First-principles data

At the r2SCAN+rVV10 level, the reaction HfCl4 → HfCl3* + Cl* at a full inhibitor layer of pyridine (bound by pyridine → C5H4N* + ½ H2; 4.7 per nm²) on bare Cu(111) (1.48 nm² cell) (remark: the inhibitors move aside, over an unknown barrier) shows a Bader charge of the reacting Cu atom at the transition state of 0.12 e, a Bader charge of the reacting Hf atom at the transition state of 2.26 e and a Bader charge of the reacting Cl atom at the transition state of -0.65 e.
At the PBEsol on HSE06 geometries level, the complex formed by an As substitutional on Si and the F interstitial (As$_{\mathrm{Si}}$–F$_{\mathrm{i}}$) in low quartz (SiO$_2$) (charge -1, spin 1/2, about C1 symmetry, nucleus: O with 1 Si at 1.59 Å and 1 As at 1.85 Å, 1.85 Å from the atom with the most spin) (remark: this charge is never the stable one; the sign means little, as η is near 1) shows a quadrupole coupling eQVzz/h of ¹⁷O of -5.12 MHz.
According to r2SCAN+rVV10, a shorted PbTiO$_3$-based FeCAP (P4mm phase, (001) orientation) with Pt(001) electrodes (17 cation planes thick, ending in PbO, fcc Pt strained to fit the film, abrupt single-domain model, planes counted from the interface that the polarization points away from) (remark: not checked against measurements) has an out-of-plane polar cation-anion offset in cation plane 1 of 0.47 Å, an out-of-plane polar cation-anion offset in cation plane 2 of 0.31 Å, an out-of-plane polar cation-anion offset in cation plane 3 of 0.45 Å, an out-of-plane polar cation-anion offset in cation plane 4 of 0.33 Å, an out-of-plane polar cation-anion offset in cation plane 5 of 0.45 Å and an out-of-plane polar cation-anion offset in cation plane 6 of 0.33 Å.
At the r2SCAN + SOC level, ZrAs in Fm-3m (r2SCAN structure) (remark: the lattice has imaginary phonons at 295 K in one or more functionals) shows a product ρλ of resistivity and mean free path (constant mean free path) of 10.3 ×10⁻¹⁶ Ω m².
According to DFT-HSE06, an N dangling bond (backed by two Al and one Ga) with added H near the interface of SiO2 on the polar faces of Al0.25Ga0.75N (depth 1.0 Å in the Al$_{0.25}$Ga$_{0.75}$N, N-polar (000$\bar{1}$) face against SiO$_2$, interface 2) (remark: one site in one model) has a net spin moment (charge state 0) of 0.00 μB.
According to scalar-relativistic r2SCAN, a pair of neutral Sr and Ta atoms in vacuum (lowest electronic state found, interaction energy divided by the bare nuclear Coulomb repulsion) (remark: not checked against measurements) has a screening function (0.35 Å apart) of 0.0823, a screening function (0.4 Å apart) of 0.0645, a screening function (0.45 Å apart) of 0.0512, a screening function (0.5 Å apart) of 0.0405, a screening function (0.6 Å apart) of 0.0254 and a screening function (0.7 Å apart) of 0.0168.
According to HISS, a Hf substitutional on Al (Hf$_{\mathrm{Al}}$) in α-Al$_2$O$_3$ (M$_{tot}$ = 0 μ_B at q = -1, M$_{tot}$ = 1 μ_B at q = -2) has a mass-weighted displacement ΔQ between the charge states (-1/-2) of 2.29 amu^½ Å and a largest displacement of an atom between the charge states (-1/-2) of 0.20 Å.
According to PBEsol ΔSCF on r2SCAN+rVV10 geometries, a surface Ir atom (bonded to 9 Ir, and to Cl and Al of the adsorbate; 0.1 Å above the adsorbate-free surface's top heavy atom) beside intact adsorbed AlMe2Cl on clean Ir(111) surface (surface coverage 0.98 nm⁻²) (remark: its lab check passed, but had no case like this; partly dissociated, with a bond stretched by over 18%) has a core-level Ir 4f7/2 binding energy (from the Fermi level, calibrated to one measured line) of 60.58 eV and a core-level Ir 4f7/2 binding-energy shift (relative to the substrate's own line) of -0.22 eV.
According to rev-vdW-DF2, MoO2(C2H5)Br adsorbed on Mo(110) has a shortest bond from adsorbate Mo to surface Mo of 2.48 Å, a shortest bond from adsorbate Br to surface Mo of 2.80 Å, a shortest bond from adsorbate C to surface Mo of 2.61 Å, a shortest bond from adsorbate O to surface Mo of 2.10 Å, a Mo-Br bond length within the adsorbate of 2.65 Å and a longest Mo-C bond length within the adsorbate of 2.56 Å.
According to r2SCAN-D4//ωB97X-D3(BJ), the gas-phase ion-pair formation e⁻ + MeNHNH2 → CH3NNH2⁺ + H⁻ + e⁻ (parent molecule: methylhydrazine) (remark: not checked against measurements) has a thermochemical threshold energy at 0 K of 9.51 eV.
According to transition-state theory on rev-vdW-DF2//r2SCAN+rVV10, the reaction EtI → C2H4* + I* + H* (in which further bonds part too; EtI = iodoethane) on clean W(110) surface (surface cell area 1.13 nm², p = 10 Pa) (remark: this method missed its lab check on sticking probabilities; a structure isn't fully relaxed; other bonds change too) has a log10 of the net rate per site in s⁻¹, ignoring competing reactions (150 °C) of 4.3, a log10 of the net rate per site in s⁻¹, ignoring competing reactions (250 °C) of 4.3, a log10 of the net rate per site in s⁻¹, ignoring competing reactions (350 °C) of 4.2 and a log10 of the net rate per site in s⁻¹, ignoring competing reactions (450 °C) of 4.2.
According to HSE06+rVV10 on r2SCAN+rVV10 geometries, single Mg atom on freestanding pristine monolayer 1H-MoTe$_2$ (as adsorbed, periodic sheet model with 63 atoms) has a highest filled level relative to the vacuum (on the atom's side) of -4.54 eV and a lowest empty level relative to the vacuum (on the atom's side) of -3.70 eV.
According to transition-state theory on r2SCAN+rVV10, the reaction P-O + H2O → P-OH + H-O of one molecule with one P-O bond in P-doped silica glass (PSG, atomic P/Si = 1/8, Si$_{32}$P$_4$O$_{74}$ supercell) (one site chosen for a low-lying TS, bond length 1.56 Å, attacked P neighbors: 4 O, leaving O neighbors: 1 P + 1 Si, P–O–Si angle: 153°) (remark: not checked against measurements; the glass is a bond-switching model; other bonds change too; the highest of 2 saddles; the H passes by way of another atom; rough, as the saddle's unstable mode wasn't resolved; a higher saddle may lie on the way; no tunnelling or back reaction) has a log10 of the prefactor in s⁻¹ (including the zero-point term, 25 °C) of 12.7, a log10 of the rate constant in s⁻¹ (once the molecule is beside the bond, 400 °C) of 2.0, a log10 of the rate per bond in s⁻¹ (in equilibrium with the gas at 1 bar, 400 °C) of -1.9, a log10 of the prefactor in s⁻¹ (including the zero-point term, 400 °C) of 12.2, a log10 of the rate constant in s⁻¹ (once the molecule is beside the bond, 900 °C) of 6.2 and a log10 of the rate per bond in s⁻¹ (in equilibrium with the gas at 1 bar, 900 °C) of 0.9.
At the B2GP-PLYP-D3(BJ)//ωB97X-D3(BJ) level, the gas-phase dissociative electron attachment e⁻ + GaMe2(nPr) → GaMe(nPr) + CH3⁻ (remark: not checked against measurements) shows a thermochemical threshold energy at 0 K of 3.23 eV.
According to DFT-r2SCAN, Se-doped GaAs (F-43m, 6.25% of As sites substituted, 1.4×10²¹ cm⁻³) (periodic neutral impurities, r2SCAN lattice of the undoped host, spin-orbit coupling neglected) (remark: not checked against measurements) has a calculated band gap of the undoped host of 0.925 eV.
At the B2GP-PLYP-D3(BJ)//ωB97X-D3(BJ) level, the gas-phase dissociative ionization e⁻ + Cr(acac) → Cr⁺ + acac + 2 e⁻ (acac: acetylacetonato) (remark: not checked against measurements) shows a thermochemical threshold energy at 0 K of 10.38 eV.
According to rev-vdW-DF2, Si$_3$H$_8$* + F* → SiH$_3$SiH$_2$SiH$_2$* + HF* on Si-terminated TaSi$_2$(10$\bar{1}$2) (remark: not checked against measurements) has a reaction energy (each species adsorbed separately) of 0.34 eV.
At the ωB97M(2)//PBE0-D3(BJ) level, the gas-phase reaction Mn(MeCp)(CO)3 + H2O → Mn(OH)(CO)3 + MeCpH (remark: not checked against measurements; far from the other functionals) shows a reaction enthalpy at 298 K of 272.0 kJ/mol.
At the PW6B95-D3(BJ)//ωB97X-D3(BJ) level, MoO$_2$F$_2$ + HCOOH → MoO$_2$(HCOO)F + HF (gas-phase protonolysis) (remark: the same calculation in ωB97M-V missed its lab check on transition metals' reaction enthalpies) shows a reaction enthalpy at 298 K of 16.3 kJ/mol.
At the r2SCAN+rVV10 level, a bilayer of WSSe (Se-W-S from the bottom) on WSSe (S-W-Se from the bottom) sliding from AbA BcB to AbA CaC stacking (atomic planes listed from the bottom, A/B/C for anions and a/b/c for cations) (remark: not checked against measurements) shows a lattice constant (fixed at the lone layer's) of 3.237 Å, a magnitude of the electrostatic potential step across a lone WSSe layer on this lattice of 0.716 V, a change in the electrostatic potential step (vacuum above minus below) of 71.1 mV, a switchable 2D polarization (half the magnitude of the change in the vertical dipole per area) of 0.315 pC/m, an interlayer binding energy of 21.25 meV/Å² and a sliding barrier of 12.68 meV per unit cell.
At the PBE0-D3(BJ)//ωB97X-D3(BJ) level, the gas-phase dissociative electron attachment e⁻ + Ti(NMe2)2(OH) → Ti(NMe2)(OH)⁻ + NMe2 (remark: not checked against measurements) shows a thermochemical threshold energy at 0 K of 3.16 eV.
According to HSE06 on r2SCAN+rVV10 geometries, (In, F) co-substituted perovskite SrTiO$_3$ (1 In on Ti sites and 1 F on O sites per 8 formula units) (stress-free P1 structure, lowest-energy arrangement identified) (remark: not checked against measurements) has a calculated band gap of 3.6 eV.
At the r2SCAN+rVV10 level, the reaction O-[C4H12NSi]* + HfCp(NMe2)3 → O-Hf(C5H5)(NMe2)2* + [C4H12NSi]NMe2 (HfCp(NMe2)3 = (cyclopentadienyl)tris(dimethylamido)hafnium) at a full inhibitor layer of bis(dimethylamino)dimethylsilane (bound by SiMe2(NMe2)2 + H* → SiC4H12N* + C2H7N; 1.7 per nm²) on amorphous HfO2 with 6.7 OH per nm² (1.19 nm² cell) (remark: an unconfirmed saddle; one patch of a glass that a learned potential made; other bonds change too) shows a Bader charge of the reacting O atom at the transition state of -1.57 e, a Bader charge of the reacting Si atom at the transition state of 3.02 e, a Bader charge of the reacting Hf atom at the transition state of 2.40 e and a Bader charge of the reacting N atom at the transition state of -1.21 e.
At the rev-vdW-DF2 level, Al(C$_2$H$_5$)Cl(ads) → Al(C$_2$H$_5$)(ads) + Cl(ads) on Al-terminated θ-phase CuAl$_2$(001) shows a Al-Cl distance in the transition state (breaking bond) of 3.17 Å, a magnitude of the transition state's imaginary frequency (rigid slab) of 54 cm-1 and a zero-point correction to the forward barrier of -0.02 eV.
According to r2SCAN ΔSCF on r2SCAN+rVV10 geometries, a Cl atom (bonded to Hf; one of 2 alike) of intact adsorbed HfCl4 on pristine InP(110) (surface coverage 0.68 nm⁻²) (remark: its lab check passed, but had no case like this) has a core-level Cl 2p3/2 binding energy (from the vacuum level of the adsorbate-free surface, calibrated to one measured line) of 203.62 eV.
According to DFT-r2SCAN, an O atom (bonded to 3 In and 1 Zn; 3.79 Å from the defect) at interstitial H (charge +1; as a hydroxyl; nearest metals Zn at 2.4 Å, In at 2.5 Å, Zn at 2.6 Å, In at 2.6 Å and In at 2.7 Å) in a-InZnO (In:Zn = 1:1) (remark: such values missed their lab check; a learned potential made the glass) has a quadrupole coupling C_Q of ¹⁷O of 2.11 MHz and a field-gradient asymmetry η of 0.81.
At the RPBE//rev-vdW-DF2 level, the reaction SiIN(C(CH3)(NCH(CH3)2))(CH(CH3)2)* → iPr-amd* + SiI* on Ni-terminated δ-Ni2Si(100) (axes b < a < c) (iPr-amd: N,N'-diisopropylacetamidinate) (remark: the surface itself rearranges; the barrier may be too low, as DFT didn't follow the whole path) shows an activation barrier from the adsorbed reactant of 0.80 eV.
At the scalar-relativistic r2SCAN level, an isolated pair of neutral Ca and Ag atoms (lowest electronic state found, positive if the Ag end is positive) shows a dipole moment (0.6 Å apart) of -3.69 D, a dipole moment (0.7 Å apart) of -2.17 D, a dipole moment (0.8 Å apart) of -2.25 D, a dipole moment (0.9 Å apart) of -3.00 D, a dipole moment (1 Å apart) of -3.93 D and a dipole moment (1.1 Å apart) of -4.75 D.
At the HSE06-D3(BJ)//r2SCAN+rVV10 level, the reaction Zr(NMe2)4 → ZrC8H24N4* (in which the surface's N-Si bond parts; Zr(NMe2)4 = tetrakis(dimethylamido)zirconium) on amorphous Si3N4 with 4.3 NH2 and 4.3 NH per nm² (1.16 nm² cell) (remark: r2SCAN+rVV10 missed its lab check on barriers; its edge-sharing tetrahedra may be unusually reactive; one patch of a glass that a learned potential made; the slab has a lower form) shows an activation barrier (from the adsorbed state) of 1.29 eV and a transition-state energy (relative to the separated reactants) of -0.02 eV.
At the r2SCAN+rVV10 level, an individual CO molecule on an unsupported graphene monolayer containing a single-ring six-vacancy cluster with 6 N_C substitutions on its rim (at the TS for diffusion through the layer) shows a distance of its centre of mass from the sheet's mid-plane of 0.29 Å, a lateral distance of its centre of mass from the defect's centre of 0.00 Å, an acute angle between the line from the molecule's O to its C and the sheet's normal of 1 degrees, a Bader charge of the molecule of -0.02 e, a shortest distance from the molecule's O to the sheet's N of 2.86 Å and a O-C bond length in the molecule of 1.130 Å.
At the DFT-r2SCAN level, an O atom (bonded to 2 In and 2 Zn; 3.42 Å from the defect) at an O vacancy (charge 0; the missing O was bonded to 2 In and 1 Ga; nearest metals Ga at 1.7 Å, In at 1.9 Å, In at 2.7 Å, In at 3.5 Å and In at 3.6 Å) in InGaZnO$_4$ (amorphous) (remark: not checked against measurements; a learned potential made the glass; with the core hole its sign may differ) shows an initial-state O 1s binding-energy shift (relative to its element's mean in the defect-free film) of 0.50 eV and an initial-state O 1s binding-energy shift (relative to the same atom without the defect) of 0.10 eV.
According to rev-vdW-DF2, SiHOC(CH$_3$)(CHC(CH$_3$)(O))* → SiOC(CH$_3$)(CHC(CH$_3$)(O))* + H* on the Si-terminated IrSi(011) surface (b < a < c) (remark: this method missed its lab check) has an activation barrier from the adsorbed reactant of 0.80 eV.